Computed values

HfC (hafnium(IV) carbide) in Fm-3m, no. 225, vacancy-assisted Ge migration, substituting for Hf, as a complex with a vacant Hf site
functional: optB86b-vdW on r²SCAN geometries
remark: not checked against measurements
solute–vacancy binding enthalpy at 0 K (positive when the pair is bound): 2.25 eV

second intermediate (IM2) in Si-N bond cleavage by H3PO4(aq) in silicon nitride modeled as the cluster Si(NH2)2(OH)-NHSiH3, no further explicit waters, etchant at 1 mol/L, associative path; at this point: adduct
functional: ωB97M-V/SMD//B3LYP-D4
WBI of the Si–N bond to the leaving group: 0.76
IAO atomic charge at the Si centre: 1.76 e
IAO charge q(N) of the leaving atom: -1.19 e

amorphous HfSiO4, reaction Si-O + CH3OH → Si-OCH3 + H-O of one molecule with one Si-O bond, at one 1.59 Å bond picked for a low product, with the attacked Si bonded to 4 O, and the leaving O to 1 Si and 1 Hf at an angle of 103° to the bond
functional: PBE0-D3(BJ) on r²SCAN+rVV10 geometries
remark: a learned potential made the glass; leaves out any barrier to the bond's final parting
calculated Γ-point band gap of the cell at the transition state: 6.71 eV

diffusion of the pair of substitutional Zn and a vacancy on Al sites along the Σ5 (210)[001] symmetric tilt grain boundary in L12 Al3Sc
functional: PBEsol
remark: not checked against measurements
activation energy for migration along [001]: 0.68 eV
activation energy for migration along [1-20]: 0.68 eV
excess migration barrier over bulk for the easiest direction: -0.35 eV
migration barrier in the easiest direction minus the bulk's, plus the segregation energy: -1.56 eV